Cu2Ta [#139]
functional: BEEF-vdW
average DOS within approximately ±0.2 eV of the Fermi level: 0.807 states/eV per atom
mean Fermi velocity ⟨vF⟩: 5.311 10⁵ m/s

BaSrGa2Ge2 [P4mm]
functional: r2SCAN
calculated density: 5.128 g/cm³
avg. NN distance rNN: 2.922 Å
cell parameter a: 4.734 Å
lattice parameter c: 7.365 Å
⟨d⟩ from the Ge site to its 4 NNs: 2.756 Å

AgAuNb [#67]
functional: r2SCAN
mean atomic volume: 17.5 Å³/atom

VZr2Se3S3 [P1]
functional: r2SCAN
remark: doubtful: it includes the strain energy of another functional's geometry
ΔEf: -1.39 eV atom⁻¹